First-principles data

GaEt3 adsorbed on fluorinated α-Al2O3(0001), with 15.3 bridging F per nm² (undissociated, 0.73 molecules/nm²) was studied in r²SCAN+rVV10, where its min. nonbonded d(Ga···F), Ga in adsorbate, F in surface equals 3.34 angstrom.